First-principles data

crystal & symmetry & case & functional & result \\
\hline
CrPaTcO6 & P312 & transition: Néel & r²SCAN linear response & Weiss constant θ from linear-response J_ij -317 K; spin-wave bandwidth (linear response) 60 meV \\
Sr₂VMoO₆ & I4/m & transition: Néel & PBE+U linear response & Weiss constant θ from linear-response J_ij -159 K \\